Q: What does r2SCAN give for CrW2TeO12 [P1, #1]?
A: The mean Bader charge (Cr) is 2.28 e, the mean Bader charge (W) is 3.15 e, the mean Bader charge (Te) is 3.61 e and the mean Bader charge (O) is -1.02 e.

Q: What does r2SCAN give for Zr2Pd3Pt4 [C2/m, #12] (remark: metallic, and in good metals electrons carry most of the heat)?
A: The bulk over shear modulus is 2.70, the longitudinal sound speed is 4.65 km/s, the transverse sound speed is 2.32 km/s, the mean sound speed is 2.60 km/s, the Debye temperature is 306 K and the minimum lattice thermal conductivity is 0.81 W/(m K).

Task: estimate the r2SCAN+rVV10 result for Rb4BiNp3Te8 [R-3m, #166].
Answer: volume 38.7 Å³/atom

Q: What does r2SCAN give for TaVSn [Cmcm, #63]?
A: The states at Fermi level with spin-orbit coupling is 0.57 per eV per atom.

Task: estimate the r2SCAN + spin-orbit coupling result for Hf2MnGa3 [P6_3/mmc, #194].
Answer: magnetic anisotropy constant 1.26 MJ/m³ and magnetic anisotropy energy 0.78 meV per magnetic atom

Task: estimate the r2SCAN+rVV10 result for TmI3 [C2/m].
Answer: volume 41.2 Å³/atom

Q: What does r2SCAN+rVV10 give for LaIrSb [I4_1md, #109]?
A: The mean interband ε2 from 800 to 2500 nm is 23.

Task: estimate the HSE06 result for RbTl2MnBr6 [P1, #1].
Answer: sizes of the largest moments within atomic spheres (Mn) 4.00 μB

Q: What does r2SCAN give for La2NiPt3In2 [P3m1]?
A: The states at the Fermi level is 0.49 per eV per atom.

Task: estimate the r2SCAN result for La3Ni4P4 [Immm].
Answer: formation energy -1.17 eV/atom

Task: estimate the r2SCAN result for MgAg4Al2 [I4/mmm, #139].
Answer: volume 18.0 Å³/atom

Task: estimate the r2SCAN result for Sr6ZnRu2O12 [C2/m, #12].
Answer: magnetic moment 0.00 μB/atom